DFT results

Within r²SCAN, the (211) surface plane of CaAg4Al8 [I4/mmm, No. 139] is found to have a surface energy of 0.96 J/m2. The (010) surface of LaTaO4 [Cmc21] was studied in r²SCAN, where its valence band maximum below the vacuum level equals 6.52 eV. The (021) surface plane of Mn5Fe [Cmmm, No. 65] was studied in r²SCAN, where its surface energy equals 2.02 J/m2. Within Boltzmann equation in r2SCAN+D4, Sb8Se3 [R-3m, No. 166] is found to have a mean fractional phonon linewidth ⟨Γ/ω⟩ at T = 300 K from vdW-corrected r²SCAN of 8.2 %. Y2O2(O2) [C2/m] was studied in HSE06, where its maximum directional lattice thermal conductivity κ_lat at T = 300 K (BTE with HSE06 force constants) equals 17.86 W/m·K and its ΔκL/κL from natural to isotopically pure composition (HSE06, 300 K) equals 0 %. BeCdSi2As4 [I-4] was studied in derived from AMSET without the carriers' screening of phonons (r2SCAN's bands fitted to HSE06's, with spin-orbit coupling), and from the phonons' Boltzmann equation (r2SCAN), where its maximum p-type thermoelectric figure of merit at 600 K (κL scaled from 300 K) equals 0.218. The (210) surface plane of Sc2SnO [Pnma, No. 62] was studied in r²SCAN, where its surface energy equals 0.76 J/m2. LiGaSi2O6 clinopyroxene [C2/c, No. 15] was studied in an optimally tuned hybrid (PBE-based, with a spin-orbit correction), where its offset of the lowest direct gap above the band gap, calculated with the optimally tuned hybrid equals 0.16 eV.